Calculated properties

a-SiO₂ with an OH site density of 4.1 sites/nm², Mo(CO)6 adsorbed on a full inhibitor layer of benzotriazole (bound by benzotriazole + OH* → C6H4N3* + H2O; 2.1 per nm²), 1.45 nm² cell; ωB97M-V//r²SCAN+rVV10 (remark: not checked against measurements; one patch of a glass that a learned potential made; the slab has a lower form); molecular adsorption energy (negative if bound): -0.78 eV
amorphous InGaZnO4 of low density (5.24 g/cm³), In atom (bonded to 6 O; 3.89 Å from the defect) at interstitial H (charge +1; as a hydroxyl; nearest metals Zn at 2.5 Å, Zn at 2.5 Å, In at 2.8 Å, In at 2.8 Å and Ga at 2.9 Å); LAK on r²SCAN geometries (remark: such values missed their lab check, which had only other elements; a learned potential made the glass; includes a lasting rearrangement of the glass); ¹¹⁵In quadrupolar coupling constant C_Q: -218 MHz